DFT results

An O atom (bonded to 2 Ga and 2 Zn; 2.69 Å from the defect) at interstitial H (charge -1; as H on metal; nearest metals Ga at 1.6 Å, In at 2.5 Å, In at 2.8 Å, In at 3.1 Å and Ga at 3.2 Å) in InGaZnO₄ in the amorphous phase was studied in r²SCAN (remark: such values missed their lab check; a learned potential made the glass; usually not the lowest form at this charge), where its quadrupole coupling C_Q of ¹⁷O equals 4.00 MHz and its field-gradient asymmetry η equals 0.47.
Cu(acac)2 adsorbed on Al-terminated θ-CuAl2(001) precovered with 1.6 acac per nm² (1.83 nm² cell, acac: acetylacetonate) was studied in rev-vdW-DF2 (remark: the surface itself rearranges; the layer rearranges into a higher form than its reference, and a lower one may exist; it may split as it lands), where its longest Cu-O bond length within the adsorbate equals 2.19 Å.
Within ωB97M-V//r2SCAN+rVV10, the reaction O-Ru(C5H5)* + HCOOH → O-Ru(O2CH)* + CpH (co-reactant's ligand exchange; following O-H* + RuCp2 → O-Ru(C5H5)* + CpH; the grafted Ru is bonded to one O and one OH of the surface) on α-cristobalite SiO₂(101) with 4.9 single Si-OH groups per nm² (1.63 nm² cell) (remark: not checked against measurements) is found to have an adsorption energy before reaction (negative if bound) of -0.93 eV.
the reaction AlH(EtCp)* → Al(EtCp)* + H* on Al/Ir-terminated IrAl(110) was studied in RPBE//rev-vdW-DF2 (remark: this method puts whole depositions too far uphill), where its reaction energy (each species adsorbed separately) equals -1.27 eV.
An In atom (neighbours O at 2.08, 2.18, 2.18 and 2.19 Å; H at 1.92 Å; nearest metal In at 3.09 Å; 1.92 Å from the defect) at an O vacancy holding one H (charge +1; as H on metal; the missing O was bonded to 3 In and 1 Ga; nearest metals In at 2.1 Å, In at 2.4 Å, In at 2.5 Å, Ga at 3.2 Å and Ga at 3.4 Å) in amorphous In-Ga oxide (In:Ga = 3:1) was studied in LAK ΔSCF on r2SCAN geometries (remark: not checked against measurements; a learned potential made the glass; includes a lasting rearrangement of the glass; without the cell's charged background, about 0.2 eV higher per unit of positive charge), where its core-level In 3d binding-energy shift (relative to its element's mean in the defect-free film) equals 0.26 eV.
Within HSE06 on r2SCAN geometries, an O atom (of a hydroxyl; neighbours Ga at 1.90 Å (which has 4 O), Ga at 1.93 Å (5 O); H at 0.996 Å; 1.0 Å from the defect) at an O vacancy holding two H (charge +2; as one H on metal and a hydroxyl; the missing O was bonded to 2 Ga and 2 Zn; nearest metals Ga at 1.8 Å, Zn at 2.2 Å, Ga at 2.3 Å, Zn at 2.5 Å and Ga at 3.2 Å) in amorphous gallium zinc oxide with an atomic Ga:Zn ratio of 5:1 (remark: such values missed their lab check; a learned potential made the glass; the sign means little, as η is near 1) is found to have a quadrupole coupling C_Q of ¹⁷O of 6.42 MHz and a field-gradient asymmetry η of 0.83.
atomic O adsorbed on diamond(111), with one H on each top C atom (coverage 1.14 per nm², reacted: OH (with H from the surface, on C)) was studied in r2SCAN+rVV10 (remark: not checked against measurements; other products may be lower), where its reactive adsorption energy from the gas (negative if exothermic) equals -4.49 eV.
the dissociation step *NH₂NH → *NH₂ + *NH on the (321) facet of Mo was studied in optB88-vdW//rev-vdW-DF2 (remark: not checked against measurements), where its reaction energy (each species adsorbed separately) equals -2.76 eV.
Within rev-vdW-DF2, the reaction 20 Mo(s) + Mo(PF3)6(g) → 6 Mo3P(s) + 3 MoF6(g) (remark: this method missed its lab check, putting depositions too far uphill) is found to have an electronic reaction energy of -2.56 eV, a reaction free energy with each gas at 1 bar (200 °C) of -4.34 eV, a reaction free energy with each gas at 1 bar (300 °C) of -4.65 eV and a reaction free energy with each gas at 1 bar (400 °C) of -4.96 eV.
The reaction HfCl4 → HfCl3* + Cl* at a full inhibitor layer of acetic acid (bound by AcOH → C2H3O2* + H*; 3.2 per nm²) on bare C54-TiSi2(001) (1.57 nm² cell, gas at 10 Pa) was studied in transition-state theory on rev-vdW-DF2//r2SCAN+rVV10 (remark: not checked against measurements; from a constrained structure, not a true saddle; the product can fall back, so it assumes a further step that takes 1 s; the slab has a lower form; with estimated vibrations), where its log10 of the net rate per site in s⁻¹, ignoring competing reactions (150 °C) equals -2.7, its log10 of the net rate per site in s⁻¹, ignoring competing reactions (250 °C) equals -2.7 and its log10 of the net rate per site in s⁻¹, ignoring competing reactions (350 °C) equals -4.3.
B at the Ir/α-Al₂O₃ coincidence phase boundary, (111) plane of Ir against the Al-terminated (0001) plane of α-Al₂O₃ (one solute atom per 0.77 nm², matched at 3:1 surface cells, rotated by 30°, Al2O3 strained by -1.1% and -1.1%) was studied in PBEsol (remark: not checked against measurements; an idealized interface, with no sites tried inside the Al2O3; the cell's two interfaces act on each other across the thin layer), where its segregation energy from an interstitial site in bulk Ir (negative if bound) (most stable site) equals -1.64 eV.
The reaction LaCp3 → C15H14La* + H* (by C-H scission; LaCp3 = tris(cyclopentadienyl)lanthanum) on clean tungsten (110) surface (1.13 nm² cell, gas at 10 Pa) was studied in transition-state theory on optB88-vdW//r2SCAN+rVV10 (remark: r2SCAN+rVV10 missed its lab check on sticking probabilities; crowded by its periodic images; the adsorbed molecule has a nearly broken bond), where its Arrhenius activation energy of the reaction from the adsorbed state (250 °C) equals 0.11 eV and its log10 of the rate constant of the reaction from the adsorbed state in s⁻¹ (250 °C) equals 11.9.
Within r²SCAN, polar orthorhombic (Pca21) Hf0.5Zr0.5O2 with Y on 3.12% of the cation sites and Ta on 3.12% of the cation sites (stress-free, one quasi-random Hf15Zr15YTaO64 cell) (remark: not checked against measurements) is found to have a mean optical permittivity of 4.87.
Within vdW-DF2, ZrCp2Cl2 adsorbed on bare Cu(111) (coverage 1.14 per nm², intact) (remark: the same calculation in r2SCAN+rVV10 missed its lab check) is found to have an adsorption energy (negative if bound) of -0.59 eV.
An antimony-on-nitrogen substitution (Sb_N) in beta-Si₃N₄ (on the N site with 3 Si neighbours at a mean 1.74 Å, net spin 1 μB at charge -3 and 0 μB at charge -4) was studied in HISS (remark: it has rearranged away from the named sites; one charge is never the lowest (negative U); an unsure charge correction; such barriers missed their lab check, and real ones can be far lower), where its classical capture barrier from the configuration-coordinate curves (electron capture at charge -3) equals 0.00 eV and its Marcus capture barrier (electron capture at charge -3) equals 0.00 eV.
Within transition-state theory on rev-vdW-DF2//r2SCAN+rVV10, MoCl5 adsorbed on bare amorphous HfO2 (1.19 nm² cell) (remark: this method missed its lab check on desorption; one patch of a glass that a learned potential made) is found to have a Arrhenius activation energy of molecular desorption (250 °C) of 2.71 eV, a log10 of the rate constant of molecular desorption in s⁻¹ (150 °C) of -13.8, a log10 of the rate constant of molecular desorption in s⁻¹ (250 °C) of -7.6, a log10 of the rate constant of molecular desorption in s⁻¹ (350 °C) of -3.4 and a log10 of the rate constant of molecular desorption in s⁻¹ (450 °C) of -0.4.
Within ωB97M-V//PBE0-D3(BJ), the gas-phase reaction TaCl4(NHEt) → TaHCl4 + HN=CHMe (remark: not checked against measurements; the saddle lies below the separated products) is found to have an activation enthalpy at 298 K (one step) of 152.5 kJ/mol, a Gibbs energy of activation at 298 K and 1 bar (one step) of 155 kJ/mol, a Gibbs energy of activation at 500 K and 1 bar (one step) of 156 kJ/mol and a Gibbs energy of activation at 700 K and 1 bar (one step) of 157 kJ/mol.
Within HSE06 ΔSCF on r2SCAN geometries, amorphous In-Ga-Zn oxide (In:Ga:Zn = 3:1:2) (defect-free, quenched sample 3) (remark: such values missed their lab check; a learned potential made the glass) is found to have a change in the mean binding-energy difference O 1s less In 3d (relative to crystalline In2O3) of 0.06 eV, a change in the mean binding-energy difference O 1s less Ga 2p (relative to crystalline β-Ga2O3) of -0.40 eV and a change in the mean binding-energy difference O 1s less Zn 2p (relative to crystalline ZnO) of -0.44 eV.
Within rev-vdW-DF2, the reaction AlH2(Me-amd)* → AlH2* + Me-amd* on Al/Co-terminated CoAl(110) (Me-amd: N,N'-dimethylacetamidinate) (remark: this method missed its lab check; the path may rise further; a much lower path may exist; only an estimate, as no saddle converged) is found to have an activation barrier from the adsorbed reactant of 1.27 eV and an energy of the transition state relative to the gas-phase reactant of -2.44 eV.
P42/nmc HfO₂ containing 12.5 cation% Gd, 6.25 cation% Ce and compensating vacancies on 3.12% of O sites (stress-free, one quasi-random Hf26Gd4Ce2O62 cell) was studied in PBEsol (remark: not checked against measurements; the tetragonal cell is distorted, and is tetragonal only on average), where its shortest edge of the pseudocubic cell equals 5.117 Å, its middle edge of the pseudocubic cell equals 5.123 Å and its longest edge of the pseudocubic cell equals 5.201 Å.
the gas-phase dissociation RhCp(C4H6)⁻ → Rh(C4H6)⁻ + Cp (ligand: butadiene) was studied in ωB97M-V//ωB97X-D3(BJ) (remark: not checked against measurements; a ground state's spin is unsure; the ion is at best metastable), where its dissociation energy at 0 K equals 3.65 eV.
Within PBEsol, a MIM capacitor stack with an amorphous Al₂O₃ dielectric, TiN(001) electrodes and 5.2 added O atoms per nm² (remark: one small model of the interface) is found to have a number of Bader electrons gained by the electrode per interface area of -4.81 per nm².
H loss from cyclo[C(CHCH₂)CHCHCHCHCH]* to the surface, giving cyclo[C(CHCH)CHCHCHCHCH]* + H*, on Ru(10-15) was studied in harmonic transition-state theory on optB88-vdW//rev-vdW-DF2 (remark: the same calculation in rev-vdW-DF2 missed its lab check on barriers), where its log10 of the forward rate constant in s⁻¹ (200 °C) equals 6.5, its log10 of the forward rate constant in s⁻¹ (300 °C) equals 7.6, its log10 of the forward rate constant in s⁻¹ (400 °C) equals 8.3, its log10 of the backward rate constant in s⁻¹ (300 °C, per site at unit coverages) equals 6.6 and its log10 of the reaction probability per collision from the gas (300 °C) equals 0.0.
Within LDA, wurtzite AlN co-doped with Be (8.33% of cation sites) and Hf (8.33% of cation sites) (stress-free, one quasi-random Al40Be4Hf4N48 cell) (remark: the same calculation in r2SCAN+rVV10 missed its lab check) is found to have an optical permittivity perpendicular to c of 4.86 and an optical permittivity along c of 5.16.
the reaction AlH₃(CO)(g) + e⁻ → AlH₂(CO)⁻(g) + H(g) was studied in r2SCAN-D4//ωB97X-D3(BJ) (remark: not checked against measurements), where its thermochemical threshold energy at 0 K equals 1.84 eV.
the gas-phase dissociative ionization e⁻ + Hguan → (CH3)2NC(NH)NCH(CH3)2⁺ (rearranged) + iPr + 2 e⁻ (parent molecule: N,N'-diisopropyl-N'',N''-dimethylguanidine) was studied in ωB97M-V//ωB97X-D3(BJ), where its thermochemical threshold energy at 0 K equals 8.76 eV.
A cobalt-on-boron substitution (Co_B) in cubic BAs [No. 216] was studied in r2SCAN with HSE06 band edges (remark: this method missed its lab check on levels), where its zero phonon line (electron capture at charge 0) equals 0.98 eV, its relaxation energy (electron capture at charge 0) equals 0.11 eV, its mean phonon energy (electron capture at charge 0) equals 68 meV, its lower bound on the Huang Rhys factor (electron capture at charge 0) equals 1.6, its classical barrier to nonradiative capture (electron capture at charge 0) equals 1.72 eV and its emission width at 300 K (electron capture at charge 0) equals 0.22 eV.
the gas-phase reaction e + AsCl₂(NCO) → NCO⁺ + AsCl₂ + 2e was studied in ωB97M-V//ωB97X-D3(BJ) (remark: not checked against measurements), where its thermochemical threshold energy at 0 K equals 14.89 eV.
Within RPBE + defect scattering theory, interstitial C in Al5Mo [R-3c] (remark: not checked against measurements) is found to have a residual resistivity in the dilute limit (averaged over directions) of 24.0 μΩ cm per at.%.
Within RPBE on PBEsol geometries, Sn on Ir's site at the 1/2⟨110⟩ edge dislocation in Ir [Fm-3m] (Burgers vector 1/2⟨110⟩, line along ⟨112⟩, glide plane (111), one defect per 9.4 Å of line) (remark: the same calculation in r2SCAN missed its lab check in other metals) is found to have a binding energy to the dislocation (positive if they attract) of 1.35 eV.
Within RPBE + defect scattering theory, titanium at a substitutional site (Ti_Au) in Au [No. 225] (remark: it's magnetic in only some functionals) is found to have a residual resistivity in the dilute limit of 12.6 μΩ cm per at.%.
Within r2SCAN+rVV10, polar orthorhombic (Pca21) ZrO2 with Ta on 3.12% of the cation sites and N on 1.56% of the anion sites (stress-free, one quasi-random Zr31TaO63N cell) is found to have a volume per cation site of 33.83 Å³ and a mean polar displacement of the anions from their fluorite sites of 0.286 Å.